Computed values

1. substitutional Hg at the Σ9 (221)[1-10] symmetric tilt grain boundary of fcc Al, 0.48 nm² of boundary per Hg atom, tensile test along the boundary normal at T = 0 K, in-plane lattice constants held fixed, 80-site bicrystal, shortest in-plane dimension 5.6 Å, boundary separation 14 Å, zero strain at the length of the solute-free bicrystal: DFT (r2SCAN) bond length of the Al–Al neighbors most stretched under load at 0% applied strain 2.70 angstrom, largest void radius r_void to the nearest atomic center at ε = 0% 2.2 angstrom